CaZrSeO6 (space group P312)
functional: PET-OMat-S (machine-learned potential)
volume: 13 Å³ per atom

GaNiZr$_4$N$_2$ (space group P$\bar{6}$m2, hexagonal), biaxial ε$_∥$ = +0.75%, (0001) plane
functional: DFT-r2SCAN
volume: 16 Å³ per atom

Ag3Ga (space group Pm-3m)
functional: DFT-PBEsol
volume: 16 Å³ per atom

Co$_9$CrV$_2$ (space group P4/mmm, tetragonal)
functional: MACE-MPA-0 (machine-learned potential)
volume: 11 Å³ per atom